Task: estimate the PBEsol result for the (110) surface of Mg4Ag5Sn (P4/mmm) (9.6 Å film).
Answer: density of states within about 0.2 eV of the Fermi energy 0.340 states/eV per atom

Task: estimate the HSE06 result for a 2D sheet of RuS.
Answer: density of states within about 0.4 eV of the Fermi energy 0.202 states/eV per atom

Q: What does MACE-MPA-0 (machine-learned potential) give for Mo2CrRuN4 (No. 164)?
A: The heat of formation is -0.21 eV/atom.

Q: What does r2SCAN-L give for the neutral La_i defect in BaLaTi2O5 (No. 123) (36-atom simulation cell, with respect to the elemental phases) (remark: doubtful: it includes the strain energy of another functional's geometry)?
A: The defect formation enthalpy ΔHf is 8.13 eV.

Task: estimate the r²SCAN result for Ta2Co2Al (P4/mbm).
Answer: a 6.819 Å and c-axis length 3.062 Å

Q: What does OFR2 give for a (110)-oriented surface of CaAgF4 (No. 88) (d_slab = 8.1 Å) (remark: doubtful: it includes the strain energy of another functional's geometry)?
A: The E_surf is 0.43 J m⁻².

Q: What does r²SCAN give for YCu2O4 (I41/a)?
A: The atomic volume is 10.9 Å^3/atom.

Q: What does r²SCAN give for the neutral V_O defect (next to 1 Ti) in Pb3Zr2TiO9 (No. 156) (30-atom simulation cell, with respect to the elemental phases)?
A: The defect formation enthalpy ΔHf is 5.14 eV.

Task: estimate the r²SCAN result for Na substituting for Sr (site 2 of 2) in Sr4RuGaO8 (Cmmm) (25% Na) (remark: not the ground state).
Answer: calculated largest Eg near the Fermi energy 1.326 eV and calculated ε(lowest unoccupied) − ε(highest occupied) 0.000 eV

Q: What does PET-OMAD-S (machine-learned potential) give for Hf7NbRh2Zn2 (No. 8) (two solute atoms near each other)?
A: The E(pair) − E(isolated defects) is -0.158 eV.

Task: estimate the HSE12s result for a (100)-oriented surface of FePt4 (No. 87) (d_slab = 12.2 Å).
Answer: vacuum work function 5.04 eV

Q: What does PBEsol give for ordered Cs0.5Rb0.5NbN2 (No. 216) (remark: doubtful)?
A: The mh* (harmonic average over directions) is 0.473 m_e.

Task: estimate the PBEsol result for CaRuO3 (No. 167).
Answer: heat of formation -1.88 eV/atom

Q: What does MACE-MPA-0+D3(BJ) (machine-learned potential) give for ordered In0.5Ga0.5S (No. 12)?
A: The bulk modulus B is 34 GPa.

Q: What does PBEsol give for Ga4AlN2As3 (No. 160)?
A: The a is 3.657 Å, the c-axis length is 45.61 Å, the density ρ is 5.267 g/cm3, the mean NN distance is 2.168 Å and the minimum interatomic distance is 1.939 Å.

Q: What does r²SCAN give for the neutral Mo_Sc defect in Sc2MoAl3 (No. 166) (calculated in a cell of 24 atoms)?
A: The density of states within about 0.4 eV of the Fermi energy is 0.666 states/eV per atom.